Calculated properties

Sb8Se3S9 (P-1), Se on S's site, site 2i at 0.06 0.06 0.38 by r2SCAN+rVV10 with HSE06 band edges → transition level above valence band (+2/0) 0.09 eV, transition level below conduction band (+2/0) 1.59 eV, transition level above valence band (0/-2) 1.47 eV, transition level below conduction band (0/-2) 0.21 eV
Ag₃InAl₂Se₆ (105) surface (I4̄), top layer InSe, then Se, from the bulk band edges by r2SCAN+rVV10 → electron affinity 4.67 eV
BaSr₃Ti₄O₁₂ (P4/mmm), O vacancy (V_O) diffusion, ion charge: -2, path: the easiest that leads in all three directions by r2SCAN on a learned potential's paths → migration barrier in all three directions 1.11 eV
alpha-phosphorus(V) nitride (C2/c), S at the N position, Wyckoff position 4a (0, 0, 0) by r2SCAN with HSE06 band edges → zero phonon line (hole capture at charge -1) 2.83 eV, relaxation energy (hole capture at charge -1) 1.72 eV, mean phonon energy (hole capture at charge -1) 50 meV, classical barrier to nonradiative capture (hole capture at charge -1) 0.18 eV, emission peak if radiative (hole capture at charge -1) 1.11 eV, emission width at 300 K (hole capture at charge -1) 0.80 eV
Ca₅Si₄ (010) surface (C2/m), top layer Ca₅Si₄, then Ca₅Si₄ by r²SCAN → work function 3.42 eV
C₈H₈CdN₆S₂ (P2₁/c), neutral N vacancy, Wyckoff 4e, x = 0.12, y = 0.17, z = 0.44, nitrogen-rich growth conditions by r2SCAN+rVV10 → defect formation energy 3.28 eV
wurtzite aluminium nitride, pair made of the Al vacancy and the H interstitial by r²SCAN (remark: v_Al can rearrange into a lower defect) → binding energy (positive if they attract) (v_Al(0) + H_i(+1) → v_Al–H_i(+1)) 2.43 eV, binding energy (positive if they attract) (v_Al(-1) + H_i(+1) → v_Al–H_i(0)) 3.53 eV, binding energy (positive if they attract) (v_Al(-2) + H_i(+1) → v_Al–H_i(-1)) 4.09 eV, binding energy (positive if they attract) (v_Al(-3) + H_i(+1) → v_Al–H_i(-2)) 4.61 eV
potassium bismuth disulfide (R3̄m), K on the Bi site by r2SCAN+rVV10 with HSE06 band edges (remark: further charges may be stable) → transition level above valence band (-1/-2) 0.23 eV, transition level below conduction band (-1/-2) 1.91 eV
MnAu₂ (110) surface (I4/mmm), top layer MnAu₂, then MnAu₂ by r²SCAN → tensile surface stress averaged over directions 1.7 N/m
PSe (P21/c), (001) surface, ending in P over Se, from the bulk band edges by HSE06 → electron affinity 3.19 eV
diamond cubic elemental silicon, pair made of a substitutional P atom and a substitutional Zn atom by HSE06 → transition level above valence band (0/-1) 0.32 eV, transition level below conduction band (0/-1) 0.82 eV
Nb₃TeI₇ (P3m1) by r2SCAN+rVV10 → exfoliation energy 17.9 meV/Å², exfoliation energy 83 meV/atom, layer step in vacuum level 0.66 eV, layer thickness between outermost nuclei 3.94 Å, layer strain when freed 0.0 %